{"formula": "orthorhombic BaHfS3", "sg": "Cmmm", "case": "I at the S position (6-fold site), site fraction 1/18", "xc": "MACE-MPA-0+D3(BJ) (machine-learned potential)", "substitution energy [eV]": 0.67}
{"formula": "monoclinic SO3", "sg": "P2_1/c", "case": "H at the O position (site 1 of 3), site fraction 1/24", "xc": "r2SCAN+D3(BJ)", "substitution energy [eV]": 2.55}
{"formula": "orthorhombic Sc3Cu2Ga3", "sg": "Cmcm", "case": "Lu at the Sc position (next to 4 Cu, 7 Ga and 4 Sc), site fraction 1/18", "xc": "vdW-DF-cx", "remark": "doubtful: it includes the strain energy of another functional's geometry", "substitution energy [eV]": 0.05}
{"formula": "tetragonal Sr2SnO4", "sg": "P4_2/ncm", "case": "Hf at the Sn position, site fraction 1/4", "xc": "r2SCAN+D3(BJ)-ATM", "substitution energy [eV]": -5.63}